At the r2SCAN+rVV10 level, monoclinic MnPtS₄ (C2/m) shows an average nearest-neighbor distance at the 3-coordinate S site of 2.371 Å.
According to r2SCAN+rVV10, monoclinic Ni₂S₆V (C2/m) has an average nearest-neighbor distance at the 3-coordinate S site of 2.290 Å.
According to r2SCAN+rVV10, monoclinic PtS₄Sn (C2/m) has an average nearest-neighbor distance at the 3-coordinate S site of 2.480 Å.
According to r2SCAN+rVV10, CoSCl (C2/m) has an average nearest-neighbor distance at the 3-coordinate S site of 2.186 Å.
At the r2SCAN+D3(BJ) level, monoclinic HfS₄Ti (C2/m) shows an average nearest-neighbor distance at the 3-coordinate S site of 2.478 Å.
At the r2SCAN+D3(BJ) level, monoclinic AlGaInS₃ (Cm) shows an average nearest-neighbor distance at the 3-coordinate S site of 2.399 Å.
According to r2SCAN+rVV10, VMo2PtS8 (P2/m) has an average nearest-neighbor distance at the 3-coordinate S site of 2.403 Å.
At the r2SCAN+D3(BJ) level, monoclinic CuNi₂S₆ (C2/m) shows an average nearest-neighbor distance at the 3-coordinate S site of 2.240 Å.